{"formula": "a-SiC:H (42 at.% H, Si40C44H60)", "case": "reaction Si-Si + HF → Si-F + H-Si of one molecule with one Si-Si bond, one bond selected for low TS energy, r = 2.47 Å, CN(attacked Si) = 3 C + 1 Si, CN(leaving Si) = 3 C + 1 Si, angles to the bond at the leaving atom 101°, 110° and 119°", "xc": "r²SCAN+rVV10", "remark": "the glass is a bond-switching model", "calculated Γ-point band gap of the cell before the molecule is introduced [eV]": 3.24, "calculated Γ–Γ gap of the periodic cell at the reactant-complex geometry [eV]": 3.25, "calculated zone-centre energy gap of the cell at the reaction's saddle point [eV]": 3.26, "calculated Γ-point band gap of the product supercell [eV]": 3.27}
{"formula": "PSG with a 1:8 P:Si atomic ratio (modeled as Si32P4O74)", "case": "reaction P-O + H2O → P-OH + H-O of one molecule with one P-O bond, at one 1.58 Å bond picked for a low transition state and for a low product, with the attacked P bonded to 4 O, and the leaving O to 1 P and 1 Si at an angle of 147° to the bond", "xc": "PBE0-D3(BJ) on r²SCAN+rVV10 geometries", "remark": "the glass is a bond-switching model; the highest of 2 saddles; the H passes by way of another atom; a higher saddle may lie on the way", "calculated zone-centre energy gap of the cell at the reaction's saddle point [eV]": 7.35}
{"formula": "amorphous SiOₓ with x = 1.75 (modelled as Si40O70)", "case": "reaction Si-Si + H2O → Si-OH + H-Si of one molecule with one Si-Si bond, at one 2.29 Å bond picked for a low transition state and as typical, with the attacked Si bonded to 3 O and 1 Si, and the leaving Si to 3 O and 1 Si at angles of 100°, 109° and 120° to the bond", "xc": "PBE0-D3(BJ) on r²SCAN+rVV10 geometries", "remark": "the glass is a bond-switching model", "calculated Γ-point band gap of the cell before the molecule is introduced [eV]": 6.75, "calculated Γ–Γ gap of the periodic cell at the reactant-complex geometry [eV]": 6.71, "calculated zone-centre energy gap of the cell at the reaction's saddle point [eV]": 6.68, "calculated Γ-point band gap of the product supercell [eV]": 6.72}
{"formula": "OSG network (SiCOH) of composition Si22C22O33H66 with as many CH3 groups as silicon atoms", "case": "reaction Si-O + HCl → Si-Cl + H-O of one molecule with one Si-O bond, single typical site: bond length 1.63 Å, Si under attack with 3 O and 1 C neighbors, departing O with 2 Si neighbors and a bond angle of 145°", "xc": "PBE0-D3(BJ) on r²SCAN+rVV10 geometries", "remark": "the glass is a bond-switching model", "calculated Γ-point band gap of the cell before the molecule is introduced [eV]": 7.60, "calculated Γ–Γ gap of the periodic cell at the reactant-complex geometry [eV]": 7.75, "calculated zone-centre energy gap of the cell at the reaction's saddle point [eV]": 7.33, "calculated Γ-point band gap of the product supercell [eV]": 7.78}
{"formula": "Al2O3 in the amorphous state", "case": "reaction Al-O + HBr → Al-Br + H-O of one molecule with one Al-O bond, one bond chosen for a low-lying TS, d(Al–O) = 1.88 Å, ∠Al–O–Al = 94° and 131° from this bond, 5 O on the attacked Al, 3 Al on the leaving O", "xc": "r²SCAN+rVV10", "remark": "a learned potential made the glass; the molecule falls apart with no barrier; the attacked bond doesn't fully break", "calculated Γ-point band gap of the product supercell [eV]": 4.30}
{"formula": "Si52N56H16 model of Si-rich a-SiN:H with 13% hydrogen content", "case": "reaction Si-H + HF → Si-F + H2 of one molecule with one Si-H bond, attack at Si bearing 1 H and 3 N, leaving H attached to 1 Si, at one 1.49 Å bond selected for a low-energy product", "xc": "r²SCAN+rVV10", "remark": "the glass is a bond-switching model", "calculated Γ-point band gap of the cell before the molecule is introduced [eV]": 2.51, "calculated Γ–Γ gap of the periodic cell at the reactant-complex geometry [eV]": 2.64, "calculated zone-centre energy gap of the cell at the reaction's saddle point [eV]": 2.52, "calculated Γ-point band gap of the product supercell [eV]": 2.49}
{"formula": "amorphous SiO2 with one OH group per six Si atoms (Si36O75H6 model)", "case": "reaction Si-OH + NH3 → Si-NH2 + H2O of one molecule with one Si-OH bond, one typical bond, r(Si–O) = 1.61 Å, CN(attacked Si) = 4 O, CN(leaving O) = 1 H + 1 Si, θ at O = 119° relative to the bond", "xc": "PBE0-D3(BJ) on r²SCAN+rVV10 geometries", "remark": "the glass is a bond-switching model", "calculated Γ-point band gap of the cell before the molecule is introduced [eV]": 8.08, "calculated Γ–Γ gap of the periodic cell at the reactant-complex geometry [eV]": 7.87, "calculated zone-centre energy gap of the cell at the reaction's saddle point [eV]": 6.32, "calculated Γ-point band gap of the product supercell [eV]": 6.87}
{"formula": "hydrogenated amorphous silicon carbonitride (SiCN:H) with 39% H (modelled as Si36N22C28H54)", "case": "reaction Si-C + H2 → Si-H + H-C of one molecule with one Si-C bond, at one 1.92 Å bond picked as typical, with the attacked Si bonded to 2 N and 2 C, and the leaving C to 4 Si at angles of 98°, 106° and 108° to the bond", "xc": "PBE0-D3(BJ) on r²SCAN+rVV10 geometries", "remark": "the glass is a bond-switching model", "calculated Γ-point band gap of the cell before the molecule is introduced [eV]": 5.46, "calculated Γ–Γ gap of the periodic cell at the reactant-complex geometry [eV]": 5.51, "calculated zone-centre energy gap of the cell at the reaction's saddle point [eV]": 5.03, "calculated Γ-point band gap of the product supercell [eV]": 5.50}